Crystal & Symmetry & Case & Functional & Result \\
\hline
tetragonal BeZnSi$_{2}$P$_{4}$ & I-42m & temperature: 300 & DFT (r2SCAN) & maximum directional lattice thermal conductivity at 300 K from the Boltzmann transport equation with r2SCAN 49.39 W m-1 K-1; average LTC at 300 K excluding isotope scattering, from r2SCAN Boltzmann transport calculations 49.28 W m-1 K-1; four-phonon scattering rate of heat-carrying phonons normalized to their total rate at 300 K (Boltzmann equation, r2SCAN functional) 5.3 %; phonon mean-free-path at a normalised accumulated thermal conductivity of 0.5 at 300 K (Peierls–Boltzmann equation, r²SCAN) 540.9 nm; r2SCAN phonon thermal conductivity in the a direction at 300 K from Boltzmann transport theory 49.39 W m-1 K-1; lattice thermal conductivity along the b axis at 300 K (BTE, r2SCAN) 49.39 W m-1 K-1 \\
PtGeSe & Pca21 & - & r2SCAN+rVV10 & maximum directional lattice thermal conductivity at 300 K from the Boltzmann transport equation with r2SCAN 19.24 W m-1 K-1 \\
cubic Cd$_{3}$ZnSe$_{4}$ & P-43m & - & DFT (r2SCAN) & maximum directional lattice thermal conductivity at 300 K from the Boltzmann transport equation with r2SCAN 5.72 W m-1 K-1 \\
rhombohedral Ba$_{6}$SnNb$_{4}$O$_{18}$ & R-3m & - & DFT (r2SCAN) & maximum directional lattice thermal conductivity at 300 K from the Boltzmann transport equation with r2SCAN 3.35 W m-1 K-1 \\